r2SCAN+rVV10 run on intermetallic Sc₄HfZrCo₆ in I4/mmm, No. 139 finished: volume = 15.6 Å³/atom
GGA-PBEsol run on intermetallic LuZnAl in Imma, No. 74 finished: formation energy = -0.42 eV/atom
GGA-PBEsol run on barium magnesium nitride BaMg₂N₂ in P3̄m1, No. 164, at 3 GPa (remark: without LO-TO splitting) finished: highest zone-center phonon = 491 cm-1
HSE run on powellite (calcium molybdenum oxide), +0.5% biaxial strain in the (110) plane finished: lowest optical phonon at the zone centre (negative if imaginary) = 113.5 cm⁻¹
HSE run on Cd₂SeS in P4̄m2, No. 115 finished: volume = 27.2 Å³/atom
rVV10 run on HfPbSe₃Te in P3m1, No. 156 (remark: without LO-TO splitting) finished: highest zone-center phonon = 181 cm-1
r2SCAN+D3(BJ) run on Ti4SnGeAs2Te4 in I-42m, at 1.5 GPa finished: lowest optical phonon at the zone centre (negative if imaginary) = 73.54 cm⁻¹
r²SCAN run on SrAgCu2 in R-3m finished: formation energy = -0.05 eV/atom
HISS run on intermetallic CaZr₂Pt₂ in I4/mmm, No. 139 finished: density of states within about 0.2 eV of the Fermi level = 0.321 states/eV per atom
GGA-PBEsol run on Na2SrPbCl6 in R3, +1.12% shear strain between [11-20] and [1-100] finished: theoretical band gap = 4.30 eV
HSE run on Ca₄Te₃O in Pm3̄m, No. 221 finished: hole mass (harmonic mean over directions) = 0.522 m_e
HSE run on dicobalt nitride in Pnnm, No. 58 (remark: without LO-TO splitting) finished: highest zone-center phonon = 647 cm-1
r2SCANh run on KGaSbH in R3m finished: theoretical band gap = 1.76 eV
HSE run on MnFePt2Ni4 in C222 finished: formation energy = -0.41 eV/atom
MACE-MPA-0 (machine-learned potential) run on V4Ni in C2/m finished: formation energy = -0.07 eV/atom
PBEsol+DMFT run on titanium tin selenide TiSn₂Se₆ in C2/m, No. 12 finished: theoretical band gap = 0.00 eV